DFT results

r2SCAN+rVV10 run on GaCr5 [C2/m] finished: density = 7.06 g/cm³, energy above competing phases = -13 meV/atom, cohesive energy = 3.69 eV/atom
r2SCAN+rVV10 run on NaZnSiO3(OH) [P212121] finished: energy of formation = -2.14 eV per atom
r2SCAN run on OsMgO4 [Cmmm] finished: net moment = 0.00 μB per atom
r2SCAN+rVV10 run on NbAl2RbO6 [P-31m] finished: volume = 15.1 Å³ per atom
HSE06 run on Sc2TlF7 [Cmmm] finished: computed band gap = 6.15 eV
r2SCAN+rVV10 run on Au3NaCs2As2 [R-3m] finished: density = 7.47 g/cm³, cohesive energy = 3.05 eV/atom
r2SCAN run on hexagonal C40 titanium disilicide finished: density = 4.12 g/cm³, energy above competing phases = 38 meV/atom, cohesive energy = 5.18 eV/atom, states at Fermi level = 0.39 per eV per atom [observed: TiSi2 (Fddd): density = 4.043 g/cm³]
r2SCAN+rVV10 run on Fe3NaO5 [C2/m] finished: volume = 10.7 Å³ per atom